Relaxed structures from a DFT study of interstitial N near the interface of Si4O5N2 on Si(001)

They can include metastable forms and reference structures, such as a clean host or a free molecule. Learned potentials proposed many of the starting structures, and made any amorphous part.

A periodic cell (H6N23O54Si154, charge -1), relaxed in r2SCAN:
237
Lattice="11.5491 0 0 0 11.5491 0 -0.5436 -0.5228 28.8671" pbc="T T T"
O 10.921 7.272 0.158
O 0.262 11.271 0.438
O 3.34 11.38 0.378
Si 9.384 3.795 0.54
O 5.161 6.014 0.567
Si 10.196 11.391 0.58
Si 5.076 3.294 0.699
Si 4.511 7.498 0.671
Si 4.953 11.255 0.664
Si 1.789 0.328 0.81
Si 9.479 7.422 1.009
Si 2.213 7.405 1.098
N 1.757 3.59 1.566
O 5.512 8.052 1.837
Si 9.503 1.779 1.863
Si 5.406 5.187 2.004
Si 9.509 9.539 2.005
Si 5.416 1.515 2.106
Si 1.742 5.262 2.217
Si 9.372 5.475 2.209
Si 1.796 9.516 2.186
Si 5.494 9.637 2.308
Si 1.713 2.023 2.46
Si 7.509 1.74 3.268
Si 7.354 5.558 3.383
Si 7.572 9.608 3.41
Si 11.231 1.82 3.539
Si 11.335 5.53 3.513
Si 11.384 9.429 3.463
Si 3.647 5.532 3.564
Si 3.666 1.734 3.674
Si 3.586 9.535 3.676
Si 7.462 7.565 4.703
Si 7.534 -0.082 4.806
Si 7.463 3.643 4.759
Si 11.325 7.509 4.818
Si 11.32 11.377 4.809
Si 11.293 3.684 4.948
Si 3.666 7.52 4.871
Si 3.707 3.672 4.98
Si 3.604 11.403 5.021
Si 9.373 7.516 6.142
Si 9.349 3.692 6.232
Si 1.707 7.517 6.188
Si 5.608 7.533 6.189
Si 5.614 11.398 6.211
Si 9.426 11.412 6.198
Si 1.716 3.669 6.258
Si 5.637 3.662 6.27
Si 1.643 11.417 6.251
Si 1.687 9.46 7.536
Si 9.397 9.457 7.521
Si 5.606 1.732 7.604
Si 1.702 1.759 7.619
Si 9.417 1.759 7.591
Si 1.719 5.619 7.589
Si 5.627 5.624 7.582
Si 9.38 5.633 7.573
Si 5.596 9.461 7.552
Si 3.658 1.736 8.927
Si 3.672 5.625 8.929
Si 11.33 5.624 8.937
Si 3.627 9.481 8.871
Si 7.505 9.474 8.926
Si 11.329 9.474 8.898
Si 7.508 1.729 8.965
Si 11.341 1.762 8.963
Si 7.505 5.631 8.983
Si -0.193 -0.177 10.315
Si 3.644 -0.184 10.287
Si 7.502 -0.181 10.341
Si -0.193 3.683 10.296
Si 3.667 3.664 10.264
Si 7.502 3.666 10.283
Si -0.192 7.582 10.276
Si 3.641 7.59 10.263
Si 7.508 7.579 10.306
Si 1.755 3.649 11.636
Si 9.421 3.634 11.619
Si 5.58 3.675 11.634
Si 9.45 7.604 11.637
Si 5.559 7.657 11.624
Si 1.748 -0.182 11.688
Si 5.544 -0.172 11.675
Si 9.443 -0.167 11.69
Si 1.729 7.557 11.66
Si 9.47 5.607 12.841
Si 5.524 5.688 12.85
Si 5.552 1.75 13.022
Si 1.747 5.581 12.96
Si 1.738 1.747 13.058
Si 9.435 1.753 13.056
Si 1.791 9.458 13.088
Si 5.601 9.517 13.124
Si 9.443 9.487 13.085
Si 7.505 5.774 14.038
Si -0.221 5.437 14.243
Si 3.686 5.665 14.312
Si -0.19 1.706 14.438
Si 7.475 1.72 14.382
Si 3.666 1.806 14.44
Si -0.161 9.422 14.412
Si 3.701 9.453 14.535
Si 7.551 9.619 14.519
Si 7.327 3.858 15.28
Si -0.127 7.36 15.526
Si 7.527 7.543 15.594
Si -0.186 -0.229 15.82
Si 3.734 -0.107 15.818
Si -0.26 3.613 15.825
Si 3.612 3.801 15.752
Si 3.733 7.466 15.876
Si 7.634 -0.02 16.054
Si 9.077 3.861 16.729
Si 5.628 4.441 16.8
Si 9.488 7.077 16.772
Si 1.685 6.876 16.924
Si 1.75 0.179 17.027
H 1.736 1.678 17.042
Si 5.781 6.794 16.953
Si 1.701 4.37 17.06
Si 5.596 -0.051 17.291
N 9.289 5.423 17.41
Si 9.69 -0.028 17.496
O 8.322 2.749 17.751
O 1.381 7.852 18.221
O 5.389 10.106 18.202
O 6.064 3.952 18.346
N 5.673 1.346 18.394
N 9.782 7.625 18.41
O 1.974 3.706 18.545
O 6.284 6.97 18.512
O 9.494 10.23 18.464
O 10.24 1.124 18.568
Si 6.926 2.594 18.586
Si 9.707 5.998 18.945
Si 1.857 -0.056 19.357
Si 9.401 8.927 19.417
O 11.143 5.434 19.451
Si 4.45 9.939 19.543
N 3.579 -0.105 19.587
O 3.438 8.665 19.556
Si 4.563 1.32 19.748
Si 1.827 8.373 19.678
Si 7.145 7.057 19.888
N 1.059 1.482 19.963
Si 1.935 3.035 20.024
N 7.812 8.66 20.006
N 1.204 9.986 20.047
Si 10.882 1.318 20.069
O 7.45 2.313 20.082
N 8.492 5.917 20.123
N 3.509 2.522 20.535
O 1.381 7.096 20.663
O 7.599 -0.3 20.786
Si 0.458 5.703 20.807
O 10.392 9.008 20.752
O 5.437 9.715 20.806
O 10.62 -0.023 20.921
H 6.153 6.834 20.939
O 10.186 2.489 20.96
O 1.339 4.294 20.968
Si 7.044 9.752 21.061
Si 7.086 1.187 21.212
Si -0.085 10.175 21.177
N 5.404 1.151 21.286
Si 9.028 5.66 21.735
H 2.93 0.515 22.04
Si 3.921 1.593 22.023
N 10.763 5.906 22.01
O 8.649 4.169 22.237
Si 9.275 2.683 22.318
O 8.01 1.661 22.453
O 8.114 6.723 22.548
O 7.365 9.301 22.594
O 0.566 10.337 22.657
Si 7.264 7.854 23.325
O 5.67 7.502 23.363
O 4.051 2.003 23.583
O 10.151 2.493 23.653
H 1.25 4.791 23.713
Si 10.983 6.241 23.693
O 10.796 7.822 24.048
Si 1.026 10.892 24.139
O 2.543 -0.077 24.296
H 7.151 4.413 24.286
N 0.896 5.566 24.26
O 3.26 8.142 24.334
O 9.69 5.586 24.434
O 0.066 0.562 24.56
Si 4.736 7.555 24.689
Si 3.624 1.012 24.844
N 7.87 7.785 24.923
Si 10.55 1.687 25.005
N 7.164 5.001 25.107
N 0.897 9.513 25.133
O 4.649 6.049 25.322
Si 8.433 6.122 25.307
O 4.912 0.235 25.431
Si 10.922 8.788 25.361
Si 2.229 8.549 25.547
O 9.815 9.95 25.499
O 9.277 0.952 25.691
Si 1.384 5.605 25.919
N 5.401 8.617 25.862
O 3.042 2.014 25.953
O -0.367 2.744 26.039
N 7.285 10.572 26.022
Si 5.794 5.177 26.106
Si 7.083 8.85 26.053
O 2.542 4.518 26.219
O 1.854 7.122 26.213
Si 8.906 11.044 26.304
O 2.992 9.438 26.645
Si 5.931 -0.093 26.676
N 5.185 3.686 26.686
O 10.912 7.905 26.707
Si 3.491 3.336 26.809
N 8.906 6.15 26.934
N 0.06 5.27 26.976
Si 4.46 9.099 27.212
O 6.473 1.301 27.295
Si -0.152 3.602 27.419
O 6.325 6.048 27.379
Si 10.498 6.5 27.422
O 7.5 8.382 27.557
Si 6.112 2.778 27.902
Si 7.659 6.79 27.942
N 5.131 10.522 27.918
O 9.132 11.019 27.906
O 4.291 7.879 28.24
O 7.524 3.404 28.415
O 10.093 3.463 28.386
O 1.154 1.069 28.533
N 3.161 2.985 28.455
H 1.236 7.01 28.563
Si 1.49 2.643 28.764

A periodic cell (H6N23O54Si154, charge +1), relaxed in HSE06:
237
Lattice="11.5491 0 0 0 11.5491 0 -0.5436 -0.5228 28.8671" pbc="T T T"
Si 2.063 3.257 0.1
O 10.924 7.201 0.149
O 0.327 11.288 0.242
O 3.3 11.268 0.24
Si 10.23 11.375 0.533
Si 9.364 3.761 0.561
O 5.018 6.021 0.589
Si 4.949 11.22 0.591
Si 5.105 3.29 0.727
Si 4.5 7.549 0.674
O 1.809 1.648 0.936
Si 1.819 11.426 0.886
Si 9.482 7.404 0.979
Si 2.205 7.61 1.089
N 1.773 3.94 1.656
Si 9.5 1.757 1.855
O 5.489 8.06 1.864
Si 5.35 5.22 2.019
Si 9.532 9.538 1.967
Si 5.398 1.486 2.082
Si 9.345 5.484 2.21
Si 1.714 5.581 2.328
Si 5.514 9.657 2.282
Si 1.791 9.586 2.394
Si 1.693 2.412 2.516
Si 7.496 1.731 3.266
Si 7.325 5.589 3.375
Si 7.591 9.645 3.389
Si 11.211 1.902 3.518
Si 11.309 9.526 3.53
Si 3.655 1.803 3.645
Si 3.652 5.65 3.622
Si 11.273 5.644 3.56
Si 3.672 9.647 3.74
Si 7.446 3.668 4.739
Si 7.46 7.604 4.691
Si 7.532 -0.059 4.812
Si 11.318 -0.066 4.841
Si 3.676 7.614 4.924
Si 11.305 7.594 4.877
Si 3.682 3.745 4.985
Si 11.296 3.765 4.956
Si 3.596 -0.033 5.063
Si 5.62 -0.082 6.229
Si 9.413 -0.068 6.215
Si 9.331 3.736 6.221
Si 1.704 7.582 6.219
Si 5.627 7.61 6.207
Si 9.346 7.588 6.166
Si 1.635 -0.076 6.284
Si 1.707 3.718 6.277
Si 5.631 3.705 6.261
Si 9.39 9.524 7.538
Si 1.694 1.814 7.643
Si 5.606 1.793 7.62
Si 9.407 1.821 7.604
Si 1.717 5.671 7.603
Si 5.621 5.675 7.571
Si 9.377 5.679 7.566
Si 1.682 9.515 7.565
Si 5.594 9.53 7.571
Si 3.657 1.78 8.939
Si 3.674 5.667 8.933
Si 11.322 5.666 8.94
Si 3.627 9.528 8.887
Si 7.502 9.54 8.942
Si 11.321 9.521 8.916
Si 7.504 1.785 8.98
Si 11.33 1.808 8.977
Si 7.5 5.678 8.974
Si 3.643 -0.141 10.3
Si 11.351 -0.133 10.328
Si 3.668 3.707 10.27
Si 7.5 3.72 10.288
Si 11.353 3.728 10.304
Si 3.64 7.629 10.268
Si 7.506 7.625 10.3
Si 11.353 7.621 10.282
Si 7.501 -0.126 10.357
Si 1.755 3.685 11.639
Si 5.58 3.711 11.638
Si 9.419 3.674 11.624
Si 9.445 7.639 11.637
Si 5.561 7.692 11.623
Si 1.747 -0.148 11.696
Si 5.543 -0.136 11.684
Si 9.441 -0.128 11.702
Si 1.728 7.589 11.662
Si 9.47 5.644 12.843
Si 5.523 5.72 12.846
Si 5.554 1.785 13.025
Si 1.749 5.613 12.962
Si 1.74 1.78 13.06
Si 9.435 1.791 13.061
Si 1.791 9.486 13.089
Si 5.604 9.546 13.126
Si 9.44 9.518 13.087
Si 7.502 5.798 14.034
Si -0.219 5.463 14.241
Si 3.69 5.688 14.307
Si -0.187 1.731 14.437
Si 7.476 1.742 14.382
Si 3.668 1.83 14.439
Si -0.161 9.444 14.41
Si 3.703 9.471 14.533
Si 7.551 9.641 14.521
Si 7.328 3.88 15.274
Si -0.124 7.381 15.525
Si 7.525 7.559 15.587
Si 3.618 3.824 15.743
Si -0.185 -0.206 15.814
Si 3.736 -0.087 15.811
Si -0.258 3.637 15.818
Si 3.741 7.479 15.869
Si 7.633 0.001 16.052
Si 9.076 3.871 16.724
Si 5.634 4.452 16.799
Si 9.485 7.082 16.761
Si 1.694 6.88 16.911
Si 1.753 0.206 17.014
H 1.735 1.705 17.013
Si 1.707 4.382 17.049
Si 5.787 6.802 16.952
Si 5.593 -0.037 17.291
N 9.298 5.431 17.401
Si 9.688 -0.019 17.493
O 8.32 2.756 17.738
O 1.402 7.838 18.217
O 5.388 10.119 18.194
O 6.066 3.947 18.336
N 5.674 1.353 18.393
N 9.767 7.632 18.395
O 9.476 10.233 18.444
O 1.979 3.711 18.529
O 6.297 6.975 18.506
O 10.24 1.115 18.576
Si 6.931 2.594 18.583
Si 9.713 6.01 18.933
Si 1.868 -0.05 19.344
O 11.146 5.453 19.444
Si 9.396 8.935 19.401
O 3.449 8.669 19.549
Si 4.455 9.946 19.535
N 3.586 -0.099 19.581
Si 4.569 1.325 19.746
Si 1.844 8.37 19.667
N 1.069 1.484 19.946
Si 7.157 7.058 19.88
Si 1.94 3.038 20.006
N 7.818 8.66 20.013
N 1.221 9.985 20.027
Si 10.898 1.306 20.067
O 7.458 2.291 20.075
N 8.503 5.916 20.117
N 3.507 2.521 20.531
O 1.387 7.101 20.661
O 10.401 9.007 20.722
O 7.596 -0.314 20.837
Si 0.471 5.706 20.791
O 5.435 9.716 20.8
O 10.656 -0.032 20.929
O 1.348 4.299 20.95
H 6.168 6.83 20.936
O 10.207 2.462 20.978
Si 7.035 9.736 21.07
Si 7.086 1.183 21.217
Si -0.068 10.156 21.151
N 5.403 1.164 21.288
Si 9.042 5.631 21.715
H 2.927 0.503 22.03
Si 3.91 1.59 22.009
N 10.775 5.878 22.007
O 8.683 4.145 22.238
Si 9.291 2.656 22.322
O 8.013 1.659 22.458
O 8.124 6.665 22.561
O 7.327 9.244 22.601
O 0.572 10.268 22.647
Si 7.25 7.79 23.304
O 5.663 7.404 23.36
O 4.01 1.982 23.586
O 10.167 2.45 23.671
H 1.327 4.826 23.681
Si 10.973 6.179 23.688
O 10.776 7.758 24.044
Si 1.034 10.807 24.118
O 2.544 -0.147 24.293
H 7.104 4.38 24.288
N 0.866 5.484 24.294
O 3.245 8.036 24.336
O 9.693 5.527 24.456
O 0.072 0.471 24.565
Si 4.732 7.477 24.675
Si 3.622 0.953 24.813
N 7.854 7.722 24.913
Si 10.561 1.602 24.985
N 7.15 4.934 25.131
N 0.899 9.426 25.126
Si 8.419 6.065 25.292
O 4.932 0.194 25.381
O 4.641 5.992 25.355
Si 10.924 8.703 25.355
Si 2.218 8.442 25.542
O 9.819 9.859 25.549
O 9.28 0.878 25.664
N 5.396 8.573 25.826
Si 1.371 5.511 25.935
O 3.057 1.899 25.993
Si 7.078 8.796 26.024
N 7.285 10.519 26.014
O -0.331 2.584 26.103
Si 5.785 5.123 26.129
O 1.864 7.019 26.246
O 2.507 4.403 26.259
Si 8.905 10.982 26.284
Si 5.935 -0.125 26.628
O 2.976 9.342 26.637
N 5.157 3.636 26.722
O 10.938 7.785 26.684
Si 3.475 3.236 26.821
N 8.895 6.087 26.929
N 0.07 5.148 27.034
Si 4.464 9.061 27.164
O 6.452 1.258 27.294
Si -0.175 3.479 27.442
O 6.322 5.973 27.419
Si 10.489 6.405 27.414
O 7.48 8.332 27.534
Si 6.112 2.733 27.9
Si 7.656 6.75 27.922
N 5.11 10.501 27.866
O 9.122 11.009 27.895
O 4.349 7.882 28.246
O 10.106 3.35 28.435
O 7.522 3.352 28.425
N 3.144 2.859 28.494
H 1.144 7.28 28.593

A periodic cell (H6N23O54Si154, net moment 1 μB), relaxed in HSE06:
237
Lattice="11.5491 0 0 0 11.5491 0 -0.5436 -0.5228 28.8671" pbc="T T T"
O 10.933 7.26 0.142
Si 9.393 3.779 0.535
O 5.242 6.01 0.584
O 0.402 11.215 0.618
O 3.206 11.246 0.552
Si 10.295 11.358 0.624
Si 1.799 0.533 0.71
Si 5.067 3.322 0.695
Si 4.543 7.464 0.671
Si 4.879 11.237 0.698
Si 9.495 7.391 0.992
Si 2.248 7.237 1.054
N 1.756 3.592 1.544
Si 9.53 1.759 1.858
O 5.475 8.048 1.867
Si 5.429 5.185 2.03
Si 9.516 9.506 1.995
Si 5.387 1.522 2.087
Si 1.74 5.224 2.238
Si 9.378 5.455 2.211
Si 5.493 9.63 2.32
Si 1.786 9.065 2.424
Si 1.724 2.061 2.459
Si 7.507 1.716 3.245
Si 7.371 5.541 3.401
Si 7.578 9.594 3.409
Si 11.239 1.821 3.541
Si 11.33 5.515 3.523
Si 11.317 9.399 3.515
Si 3.654 5.537 3.569
Si 3.67 1.753 3.679
Si 3.632 9.537 3.727
Si 7.467 7.552 4.709
Si 7.468 3.616 4.756
Si 11.332 11.38 4.816
Si 7.533 11.458 4.798
Si 3.667 7.502 4.899
Si 11.317 7.472 4.858
Si 3.709 3.681 4.994
Si 11.299 3.674 4.962
Si 3.587 11.428 5.035
Si 9.347 3.673 6.234
Si 1.706 7.509 6.209
Si 5.62 7.522 6.201
Si 9.359 7.499 6.166
Si 5.614 11.39 6.207
Si 9.424 11.402 6.194
Si 1.719 3.668 6.27
Si 5.646 3.65 6.271
Si 1.637 11.412 6.273
Si 1.687 9.453 7.549
Si 9.397 9.451 7.524
Si 5.605 1.722 7.604
Si 9.419 1.745 7.593
Si 1.7 1.758 7.63
Si 1.719 5.612 7.606
Si 5.632 5.61 7.587
Si 9.375 5.611 7.583
Si 5.595 9.457 7.554
Si 3.66 1.728 8.931
Si 3.676 5.617 8.935
Si 11.325 5.616 8.944
Si 3.629 9.476 8.876
Si 7.504 9.472 8.927
Si 11.326 9.471 8.903
Si 7.508 1.718 8.963
Si 11.338 1.756 8.969
Si 7.503 5.62 8.992
Si -0.194 -0.182 10.319
Si 7.502 -0.186 10.344
Si 3.669 3.656 10.266
Si 7.5 3.654 10.283
Si 11.354 3.677 10.3
Si 3.642 7.585 10.264
Si 7.508 7.575 10.305
Si 11.354 7.578 10.277
Si 3.644 11.36 10.292
Si 1.755 3.645 11.635
Si 9.419 3.63 11.619
Si 5.581 3.667 11.633
Si 9.448 7.604 11.637
Si 5.56 7.656 11.622
Si 1.747 -0.185 11.691
Si 5.545 -0.176 11.676
Si 9.442 -0.169 11.692
Si 1.728 7.555 11.657
Si 9.469 5.606 12.835
Si 5.523 5.683 12.839
Si 5.552 1.746 13.021
Si 1.746 5.579 12.955
Si 1.737 1.746 13.057
Si 9.434 1.752 13.055
Si 1.789 9.454 13.086
Si 5.602 9.513 13.124
Si 9.44 9.486 13.085
Si 7.502 5.775 14.025
Si -0.221 5.439 14.237
Si 3.687 5.662 14.3
Si -0.191 1.709 14.434
Si 7.474 1.718 14.378
Si 3.664 1.805 14.435
Si -0.163 9.422 14.41
Si 3.7 9.449 14.53
Si 7.549 9.621 14.518
Si 7.327 3.861 15.267
Si -0.128 7.358 15.524
Si 7.525 7.538 15.579
Si 3.611 3.803 15.739
Si -0.188 -0.224 15.811
Si 3.729 -0.108 15.81
Si -0.264 3.62 15.817
Si 3.738 7.459 15.86
Si 7.628 -0.016 16.051
Si 9.07 3.866 16.723
Si 5.626 4.445 16.783
Si 9.481 7.072 16.764
Si 5.784 6.794 16.945
Si 1.692 6.873 16.91
Si 1.746 0.198 17.013
H 1.733 1.697 17.001
Si 1.702 4.373 17.047
Si 5.585 -0.042 17.289
N 9.283 5.424 17.41
Si 9.686 -0.022 17.488
O 8.307 2.747 17.728
O 1.407 7.847 18.209
O 5.378 10.121 18.2
O 6.054 3.951 18.324
N 5.659 1.356 18.381
N 9.761 7.632 18.396
O 9.488 10.233 18.444
O 1.97 3.713 18.532
O 6.29 6.978 18.501
O 10.234 1.125 18.562
Si 6.915 2.597 18.569
Si 9.694 6.01 18.942
Si 1.853 -0.041 19.344
O 11.13 5.453 19.447
Si 9.396 8.938 19.404
Si 4.446 9.956 19.543
N 3.571 -0.091 19.58
O 3.44 8.68 19.561
Si 4.554 1.334 19.737
Si 1.833 8.381 19.666
N 1.054 1.494 19.947
Si 7.143 7.078 19.88
Si 1.929 3.047 20.011
N 7.811 8.678 20.004
N 1.207 9.995 20.028
Si 10.879 1.322 20.06
O 7.439 2.317 20.063
N 8.485 5.939 20.127
N 3.498 2.531 20.529
O 1.377 7.109 20.652
O 10.397 9.021 20.73
O 7.592 -0.286 20.797
Si 0.454 5.72 20.792
O 5.435 9.733 20.802
O 10.63 -0.019 20.91
H 6.148 6.86 20.933
O 10.18 2.48 20.964
O 1.332 4.311 20.95
Si 7.039 9.765 21.058
Si 7.074 1.202 21.198
Si -0.078 10.182 21.158
N 5.394 1.165 21.269
Si 9.025 5.676 21.733
H 2.919 0.528 22.038
Si 3.915 1.601 22.01
N 10.76 5.928 22
O 8.666 4.182 22.233
Si 9.264 2.686 22.311
O 7.984 1.687 22.441
O 8.109 6.727 22.565
O 7.359 9.309 22.591
O 0.571 10.347 22.644
Si 7.259 7.868 23.324
O 5.666 7.524 23.376
O 4.068 1.991 23.578
O 10.119 2.472 23.659
H 1.31 4.865 23.651
Si 10.982 6.252 23.677
O 10.795 7.827 24.051
Si 1.027 10.9 24.122
N 0.893 5.571 24.241
O 2.541 -0.065 24.3
H 7.163 4.426 24.277
O 9.694 5.604 24.431
O 3.266 8.154 24.35
O 0.062 0.56 24.561
Si 4.742 7.573 24.701
Si 3.639 1.01 24.836
N 7.854 7.803 24.933
Si 10.54 1.678 25.003
N 7.172 5.014 25.095
N 0.897 9.521 25.122
O 4.662 6.069 25.334
Si 8.433 6.143 25.289
O 4.915 0.223 25.448
Si 10.923 8.795 25.352
Si 2.219 8.549 25.545
O 9.8 9.941 25.493
O 9.289 0.94 25.73
Si 1.382 5.607 25.889
N 5.396 8.639 25.887
O 3.077 2.019 25.953
O -0.376 2.741 26.035
Si 5.811 5.186 26.096
Si 7.081 8.854 26.084
N 7.297 10.576 26.131
O 2.541 4.521 26.198
O 1.847 7.12 26.206
Si 8.939 11.031 26.344
Si 5.907 -0.092 26.713
N 5.199 3.698 26.681
O 10.92 7.926 26.709
O 2.964 9.419 26.67
Si 3.506 3.354 26.785
N 0.053 5.284 26.944
N 8.912 6.165 26.917
Si 4.435 9.098 27.226
O 6.438 1.298 27.34
Si -0.175 3.628 27.387
O 6.34 6.039 27.38
Si 10.5 6.516 27.399
O 7.491 8.372 27.584
Si 6.106 2.792 27.906
Si 7.671 6.78 27.933
N 5.045 10.541 27.95
O 9.321 10.977 27.925
O 4.282 7.884 28.267
O 1.184 1.141 28.403
N 3.163 3.039 28.443
O 7.526 3.385 28.431
O 10.097 3.466 28.383
H 1.206 7.01 28.571
Si 1.495 2.73 28.728

A periodic cell (H6N23O54Si154, charge -1), relaxed in HSE06:
237
Lattice="11.5491 0 0 0 11.5491 0 -0.5436 -0.5228 28.8671" pbc="T T T"
O 10.922 7.248 0.148
Si 2.122 3.344 0.393
O 0.395 11.31 0.35
O 3.291 11.274 0.364
Si 10.309 11.407 0.534
Si 9.359 3.799 0.559
O 5.04 6.035 0.615
Si 4.93 11.236 0.64
Si 4.529 7.566 0.697
Si 5.137 3.277 0.793
N 1.434 4.689 0.982
Si 9.494 7.422 0.997
Si 2.252 7.732 1.117
Si 1.841 11.348 1.183
Si 9.576 1.782 1.843
O 5.554 8.069 1.865
Si 5.356 5.228 2.044
Si 9.559 9.56 1.973
Si 5.48 1.467 2.124
Si 1.853 1.835 2.184
Si 9.377 5.502 2.231
Si 1.649 5.77 2.183
Si 5.532 9.659 2.308
Si 1.814 9.502 2.493
Si 7.578 1.724 3.262
Si 11.387 1.908 3.4
Si 7.344 5.593 3.374
Si 7.618 9.647 3.4
Si 3.687 1.747 3.609
Si 3.581 5.609 3.559
Si 11.309 5.691 3.567
Si 11.312 9.5 3.57
Si 3.71 9.598 3.795
Si 7.48 3.66 4.726
Si 7.474 7.598 4.7
Si 7.576 -0.058 4.82
Si 11.349 -0.036 4.796
Si 3.684 3.704 4.916
Si 11.365 3.748 4.869
Si 3.688 7.543 4.922
Si 11.282 7.589 4.927
Si 3.646 -0.052 5.07
Si 5.659 -0.097 6.235
Si 9.462 -0.071 6.204
Si 1.734 3.702 6.242
Si 5.63 3.681 6.213
Si 9.397 3.715 6.163
Si 1.714 7.569 6.22
Si 5.634 7.577 6.207
Si 9.337 7.58 6.2
Si 1.659 -0.088 6.258
Si 9.397 5.642 7.549
Si 9.403 9.526 7.543
Si 1.709 1.803 7.619
Si 5.623 1.789 7.605
Si 9.43 1.821 7.584
Si 1.731 5.646 7.584
Si 5.637 5.635 7.554
Si 1.696 9.509 7.552
Si 5.612 9.508 7.564
Si 3.669 1.769 8.921
Si 3.686 5.647 8.915
Si 11.338 5.645 8.926
Si 3.639 9.518 8.876
Si 7.512 9.528 8.941
Si 11.336 9.509 8.908
Si 7.522 1.78 8.963
Si 11.348 1.796 8.961
Si 7.515 5.641 8.957
Si 3.649 7.612 10.247
Si -0.192 -0.143 10.316
Si 3.649 -0.149 10.287
Si 7.503 -0.132 10.345
Si -0.189 3.712 10.295
Si 3.673 3.692 10.259
Si 7.506 3.7 10.288
Si -0.188 7.602 10.265
Si 7.517 7.599 10.279
Si 1.759 3.67 11.631
Si 5.581 3.697 11.632
Si 9.426 3.658 11.618
Si 1.734 7.57 11.643
Si 9.45 7.618 11.621
Si 5.568 7.673 11.604
Si 1.75 -0.159 11.684
Si 5.545 -0.144 11.675
Si 9.443 -0.141 11.689
Si 9.472 5.628 12.835
Si 5.522 5.709 12.839
Si 5.546 1.773 13.021
Si 1.745 5.6 12.953
Si 1.734 1.766 13.053
Si 9.432 1.775 13.054
Si 1.791 9.467 13.068
Si 5.601 9.53 13.108
Si 9.436 9.5 13.068
Si 7.502 5.786 14.027
Si -0.223 5.447 14.239
Si 3.683 5.68 14.299
Si -0.195 1.716 14.432
Si 7.468 1.73 14.374
Si 3.658 1.817 14.433
Si -0.164 9.418 14.385
Si 3.697 9.455 14.517
Si 7.544 9.624 14.505
Si 7.319 3.87 15.267
Si -0.136 7.366 15.522
Si 7.521 7.546 15.582
Si 3.599 3.814 15.732
Si -0.2 -0.238 15.787
Si 3.712 -0.105 15.8
Si -0.274 3.622 15.818
Si 3.729 7.47 15.865
Si 7.606 -0.018 16.038
Si 9.056 3.862 16.728
Si 5.612 4.446 16.778
Si 9.476 7.073 16.768
Si 5.777 6.794 16.943
Si 1.679 6.877 16.913
Si 1.726 0.178 17.005
H 1.709 1.677 17.008
Si 1.691 4.375 17.046
Si 5.56 -0.053 17.284
N 9.283 5.422 17.408
Si 9.663 -0.06 17.451
O 8.286 2.747 17.737
O 1.375 7.834 18.219
O 5.355 10.106 18.192
O 6.029 3.939 18.318
N 5.625 1.342 18.38
N 9.755 7.624 18.404
O 9.447 10.215 18.433
O 10.234 1.09 18.502
O 1.966 3.705 18.526
O 6.289 6.956 18.498
Si 6.885 2.583 18.563
Si 9.694 6 18.943
Si 1.831 -0.065 19.339
Si 9.373 8.928 19.409
O 11.129 5.446 19.45
O 3.412 8.66 19.549
Si 4.421 9.933 19.534
N 3.547 -0.115 19.573
Si 4.523 1.311 19.743
Si 1.807 8.363 19.676
N 1.034 1.479 19.919
Si 7.138 7.043 19.881
Si 10.859 1.303 20.003
Si 1.911 3.029 20.002
N 7.792 8.648 20.009
N 1.186 9.979 20.043
O 7.392 2.278 20.057
N 8.486 5.91 20.123
N 3.472 2.506 20.532
O 1.359 7.091 20.664
O 10.368 9.024 20.736
O 7.551 -0.331 20.808
O 10.112 2.477 20.834
Si 0.442 5.695 20.808
O 5.403 9.693 20.793
O 10.613 -0.019 20.887
O 1.319 4.284 20.946
H 6.136 6.815 20.924
Si 7.004 9.718 21.069
Si 7.028 1.16 21.193
Si -0.102 10.181 21.172
N 5.351 1.129 21.279
Si 9.019 5.633 21.733
H 2.874 0.499 22.033
Si 3.871 1.572 22.023
N 10.753 5.868 22.019
Si 9.239 2.634 22.217
O 8.652 4.133 22.209
O 7.951 1.658 22.413
O 8.084 6.675 22.544
O 7.3 9.239 22.597
O 0.527 10.348 22.664
Si 7.222 7.789 23.326
O 5.636 7.411 23.374
O 10.18 2.308 23.466
O 3.997 1.972 23.589
H 1.226 4.701 23.732
Si 10.965 6.156 23.715
O 10.793 7.739 24.057
Si 1.018 10.85 24.161
O 2.536 -0.119 24.315
H 7.091 4.345 24.346
N 0.865 5.459 24.294
O 3.237 8.052 24.35
O 9.64 5.529 24.425
O 0.08 0.518 24.641
Si 4.718 7.486 24.708
Si 3.617 0.977 24.862
Si 10.477 1.62 24.897
N 7.831 7.725 24.923
N 0.89 9.44 25.119
N 7.122 4.936 25.161
Si 8.395 6.063 25.317
O 4.935 0.21 25.403
O 4.63 6.004 25.383
Si 10.919 8.708 25.36
O 9.799 9.857 25.497
O 9.218 0.855 25.57
Si 2.203 8.451 25.556
O 10.886 2.839 25.841
N 5.381 8.596 25.841
O 3.068 1.927 26.028
Si 1.358 5.497 25.96
Si 7.062 8.804 26.051
N 7.28 10.524 26.058
Si 5.757 5.117 26.175
O 1.827 7.024 26.224
O 2.509 4.421 26.317
Si 8.911 10.981 26.276
Si 5.928 -0.108 26.669
O 10.92 7.818 26.697
O 2.959 9.339 26.659
N 5.128 3.643 26.778
Si 3.43 3.234 26.944
N 8.89 6.113 26.936
N 0.023 5.162 26.991
Si 4.45 9.077 27.192
O 6.463 1.276 27.316
Si -0.357 3.49 27.296
O 6.318 5.992 27.433
Si 10.492 6.421 27.425
O 7.473 8.34 27.553
O 0.767 2.475 27.864
Si 7.655 6.757 27.947
N 5.082 10.521 27.893
O 9.236 11.017 27.865
Si 6.088 2.741 27.951
O 4.378 7.877 28.247
O 9.93 3.43 28.278
O 7.456 3.399 28.51
N 3.194 2.849 28.615
H 1.158 7.434 28.636
